Calculations on O vacancy close to the Si(110)/SiO$_{2}$ interface (3.5 Å into the amorphous SiO2 from interface 1, at a site bonded to 2 Si) with HSE06 (remark: one site in one model; one charge is only metastable; this method missed its lab check) yield an E(+1/0) − E$_{V}$, with E$_{V}$ of Si of -1.76 eV, an energy from the +1/0 defect level up to the conduction band minimum of silicon of 2.89 eV, a (+1/0) charge transition level above the VBM of amorphous SiO$_{2}$ of 1.77 eV and a (+1/0) charge transition level below the CBM of amorphous SiO$_{2}$ of 5.70 eV.